Computed values

AM05 gives a Ta substitutional on Hf (Ta_{Hf}) (site 1 of 2) in Hf2Si3C5 [Cm, No. 8] (substituted fraction x = 1/6) (remark: doubtful: the moment doesn't fit the electron count, so bands are partly filled on this k-mesh) a net spin magnetic moment per cell of 0.748 Bohr magnetons and a largest on-site spin moment of 0.178 Bohr magnetons.
HSE06 predicts that a neutral W vacancy (V_{W}) in WMoS4 [R3m, No. 160] (24-atom host supercell) has a net spin magnetic moment per cell of 0.000 Bohr magnetons and a largest on-site spin moment of 0.001 Bohr magnetons.
LDA predicts that a neutral Si vacancy (V_{Si}) in willemite-II trisilicon tetranitride (28-atom host supercell) has a net spin magnetic moment per cell of 4 Bohr magnetons and a largest on-site spin moment of 0.550 Bohr magnetons.
PBE predicts that a P substitutional on O (P_{O}) (site 1 of 3) in GeSi3O8 [Cmmm, No. 65] (substituted fraction x = 1/16) has a net spin magnetic moment per cell of 1 Bohr magnetons and a largest on-site spin moment of 0.346 Bohr magnetons.
r²SCAN gives a Te substitutional on Cl (Te_{Cl}) in monoclinic KO3Cl [P2_1/m, No. 11] (substituted fraction x = 1/8) a net spin magnetic moment per cell of 1 Bohr magnetons and a largest on-site spin moment of 0.232 Bohr magnetons.
PBE gives a neutral I vacancy in Li4NI [R-3m] (24-atom cell) (remark: doubtful) a net spin magnetic moment per cell of 0.111 Bohr magnetons and a largest on-site spin moment of 0.001 Bohr magnetons.
r²SCAN gives a neutral V vacancy (5-fold site) in HfTiV2O8 [Cm] (36-atom cell) a net spin magnetic moment per cell of 1 Bohr magnetons and a largest on-site spin moment of 0.579 Bohr magnetons.
PBE predicts that a neutral Zr vacancy (V_{Zr}) in HfZr2Se6 [P-3m1, No. 164] (36-atom host supercell) (remark: doubtful: the moment doesn't fit the electron count, so bands are partly filled on this k-mesh) has a net spin magnetic moment per cell of 1.75 Bohr magnetons and a largest on-site spin moment of 0.326 Bohr magnetons.
PBE predicts that a Hf substitutional on Bi (Hf_{Bi}) in rhombohedral Ba2BiTaO6 (substituted fraction x = 1/4) (remark: doubtful) has a net spin magnetic moment per cell of 1 Bohr magnetons and a largest on-site spin moment of 0.168 Bohr magnetons.
vdW-DF-C09 gives N substituting for O (site 1 of 2) in Li2ZrWO6 [R3] (8.33% N) a net spin magnetic moment per cell of 1 Bohr magnetons and a largest on-site spin moment of 0.676 Bohr magnetons.
vdW-DF-cx gives a Pb substitutional on In (Pb_{In}) in In2AlP2Sb [I-4m2, No. 119] (substituted fraction x = 1/10) (remark: doubtful) a net spin magnetic moment per cell of 0.232 Bohr magnetons and a largest on-site spin moment of 0.033 Bohr magnetons.
mBJ predicts that an Au substitutional on Pt (Au_{Pt}) in half-Heusler ScPtSb (substituted fraction x = 1/8) (remark: doubtful) has a net spin magnetic moment per cell of 0.003 Bohr magnetons and a largest on-site spin moment of 0.000 Bohr magnetons.
r²SCAN+rVV10 predicts that a neutral Co vacancy (V_{Co}) in Co2NiAl3 [P-3m1, No. 164] (36-atom host supercell) (remark: doubtful) has a net spin magnetic moment per cell of 7.999 Bohr magnetons.
PBE+D3(BJ) predicts that In substituting for Mg in SrMg2As2 [P-3m1] (under -3% of biaxial strain in the (0001) plane (on the ordered crystal's own axes), 25% In) (remark: doubtful: the moment doesn't fit the electron count, so bands are partly filled on this k-mesh) has a net spin magnetic moment per cell of 0.526 Bohr magnetons and a largest on-site spin moment of 0.046 Bohr magnetons.
r²SCAN predicts that a neutral Li interstitial in Li5VP2O9 [I4/mcm] (34-atom cell) has a net spin magnetic moment per cell of 5 Bohr magnetons and a largest on-site spin moment of 2.255 Bohr magnetons.
revTPSS predicts that neutral Sb on the S site (Sb_{S}) in a sheet of GeSb2STe3 (28-atom host supercell) (remark: doubtful) has a net spin magnetic moment per cell of 0.039 Bohr magnetons and a largest on-site spin moment of 0.003 Bohr magnetons.
PBE gives an O substitutional on F (O_{F}) in matlockite-type BaFCl (x_O = 25%) a net spin magnetic moment per cell of 1 Bohr magnetons and a largest on-site spin moment of 0.467 Bohr magnetons.
r²SCAN gives a Sr substitutional on Y (Sr_{Y}) (7-fold site) in LaY2LuO6 [Pm, No. 6] (substituted fraction x = 1/6) a net spin magnetic moment per cell of 1 Bohr magnetons and a largest on-site spin moment of 0.447 Bohr magnetons.
PBE gives a Mn substitutional on Cu (Mn_{Cu}) (site 1 of 2) in CZGeSe [I-4, No. 82] (x_Mn = 25%) a net spin magnetic moment per cell of 4.094 Bohr magnetons and a largest on-site spin moment of 4.297 Bohr magnetons.
rSCAN predicts that an In substitutional on Ge (In_{Ge}) in β-trigermanium tetranitride [P6_3/m, No. 176] (substituted fraction x = 1/12) has a net spin magnetic moment per cell of 1 Bohr magnetons and a largest on-site spin moment of 0.193 Bohr magnetons.
PBE+D3 gives a neutral Zn vacancy (V_{Zn}) (next to 3 S and 1 Se) in Cd3Zn3S5Se [P3m1, No. 156] (36-atom host supercell) (remark: doubtful: the moment doesn't fit the electron count, so bands are partly filled on this k-mesh) a net spin magnetic moment per cell of 0.888 Bohr magnetons and a largest on-site spin moment of 0.171 Bohr magnetons.
rSCAN gives an Au substitutional on Mg (Au_{Mg}) in MgCd3S2Se2 [P3m1, No. 156] (substituted fraction x = 1/4) (remark: doubtful: the moment doesn't fit the electron count, so bands are partly filled on this k-mesh) a net spin magnetic moment per cell of 0.778 Bohr magnetons and a largest on-site spin moment of 0.196 Bohr magnetons.
PW91 predicts that a neutral Se vacancy (V_{Se}) in a sheet of HfSSe (36-atom host supercell) (remark: doubtful) has a net spin magnetic moment per cell of 0.000 Bohr magnetons.
RPBE+D3 predicts that a neutral Al vacancy in In3AlO6 [R3] (40-atom cell) has a net spin magnetic moment per cell of 3 Bohr magnetons and a largest on-site spin moment of 0.292 Bohr magnetons.